gaseous CoMe(CO)4 by ωB97M-V//PBE0-D3(BJ) → spin multiplicity of the ground state 1
an isolated pair of neutral K and Au atoms, lowest electronic state found, spin-unrestricted by scalar-relativistic r2SCAN → excess of α over β electrons at an interatomic distance of 0.7 Å 0.00, excess of α over β electrons at an interatomic distance of 0.8 Å 0.00, excess of α over β electrons at an interatomic distance of 0.9 Å 0.00, excess of α over β electrons at an interatomic distance of 1 Å 0.00, excess of α over β electrons at an interatomic distance of 1.1 Å 0.00, excess of α over β electrons at an interatomic distance of 1.2 Å 0.00
regular B-N bond near the interface of h-BN on monolayer MoS2, 1.8 Å into the h-BN from interface 1, total charge 0, reaction: among the atoms of B-N + H2, a step that breaks H-H and forms B-H and N-H by r2SCAN+rVV10 (remark: one path at one site in one model; a more direct path may be much lower; an end point may not be fully relaxed; may include a change elsewhere in the stack; only H's modes are counted; not checked against measurements) → zero-point energy correction to the forward activation energy, with hydrogen 0.008 eV, ZPE(TS) − ZPE(initial state), D isotope 0.005 eV, zero-point correction to the reverse barrier with hydrogen -0.162 eV, zero-point shift of the backward barrier, ²H -0.114 eV, ΔZPE of reaction for H 0.169 eV, ΔZPE of reaction for D 0.120 eV
AlN(101̄0) fully covered with Al–NH₂ and N–H groups (one adsorbate per top-layer Al or N), band of the symmetric N-H stretch of weakly hydrogen-bonded NH2 bonded to Al (3 modes per cell) at the reacting site after the step N-H* + HfCl4 → N-HfCl3* + HCl, cell area 0.9 nm² by r2SCAN+rVV10 (remark: noisy force constants; the product may have lower forms) → intensity-weighted mean harmonic frequency 3472 cm^-1, harmonic frequency with H replaced by D 2515 cm^-1